DFT results

According to r²SCAN, a (101)-oriented surface of GaIr<sub>2</sub> in P4/mmm has a surface formation energy of 1.92 J/m².
At the r2SCAN+rVV10 level, the (110) surface of AgCdBeAlS4 in I-4 shows a surface formation energy of 1.03 J/m².
At the r²SCAN level, a (32-1)-oriented surface of Os<sub>10</sub>Ta<sub>3</sub>Zr<sub>2</sub>Sc<sub>5</sub> in C2/m shows a surface formation energy of 2.80 J/m².
According to r²SCAN, the (120) surface of ThGeO4 in P21/c has a surface formation energy of 0.91 J/m².
At the r²SCAN level, a (111)-oriented surface of RhTiSi in Pnma shows a surface formation energy of 2.33 J/m².
At the r²SCAN level, a (010)-oriented surface of Pd<sub>4</sub>Sb in P-1 shows a surface formation energy of 1.18 J/m².
According to r²SCAN, a (101)-oriented surface of β-MoGe<sub>2</sub> in I4/mmm has a surface formation energy of 1.64 J/m².
At the r2SCAN+rVV10 level, a (101)-oriented surface of SiTe<sub>2</sub> in I4<sub>1</sub>/a (remark: perhaps lowered by a distortion) shows a surface formation energy of 0.20 J/m².